- MnFe$_{2}$PdNi$_{2}$ (space group P4/mmm, No. 123), (110) surface, 7.4 Å thick film: HSE06 (remark: doubtful: it includes the strain energy of another functional's geometry) surface energy σ 1.71 J m⁻²
- Cs$_{5}$HBr$_{4}$ (space group I4/mmm, No. 139), (110) surface, 10.7 Å thick film: r2SCAN EA 0.74 eV
- LaZn$_{2}$In (space group Pmma, No. 51), (001) surface, 7.7 Å thick film: r²SCAN+SOC surface energy σ 0.64 J m⁻²
- tetragonal yttrium niobate (space group I4$_{1}$/a, No. 88), substitutional Sb impurity at the Y site, 1/8 substitution: PBEsol (remark: doubtful: the cell's symmetry or starting geometry may have kept it from a lower structure) substitution energy 7.09 eV
- La3Y2GaSe4 (space group Cm): PET-OMAD-S (machine-learned potential) enthalpy of formation -1.64 eV/atom
- iridium oxide (IrO$_{2}$) (space group P4$_{2}$/mnm, No. 136), substitutional Zr impurity at the Ir site, 1/8 substitution: PET-OMat-S (machine-learned potential) substitution energy -6.93 eV
- ScCu$_{9}$Al$_{2}$ (space group C2/m, No. 12), neutral Cu monovacancy (7-fold site), pure-element reservoirs, 36-atom supercell: PBEsol (remark: doubtful: a label or description may not fit the structure that was computed) defect formation energy 0.41 eV
- PtCu (space group I4$_{1}$/amd, No. 141), (001) surface, 15.2 Å thick film: WC (remark: doubtful: it includes the strain energy of another functional's geometry) surface energy σ 2.08 J m⁻²
- YTlGeBr$_{6}$, thin (11-20)-oriented layer, slab thickness of about 14 Å, indexed in the ordered cell, Br atoms nearest the surface replaced with I: LDA IP 6.57 eV
- Ga3NAsSb (space group Imm2), (010) surface, 5.9 Å film: r2SCAN mean nearest-neighbour distance 2.213 Å, slab thickness d between the centres of the outermost atoms 4.829 Å, shortest interatomic contact 1.913 Å
- calcium hexafluoroplatinate (CaPtF$_{6}$) (space group R-3, No. 148), substitutional Lu impurity at the Ca site, 1/4 substitution: r2SCAN total spin magnetic moment of the cell 1 Bohr magnetons, maximum site-projected spin moment 0.216 Bohr magnetons
- Hf$_{5}$Si$_{3}$ (space group P6$_{3}$/mcm, No. 193), substitutional vanadium impurity at the Si site, 1/12 substitution: HSE06 D(E) averaged from about 0.4 eV below to about 0.4 eV above E$_{F}$ 0.416 states/eV per atom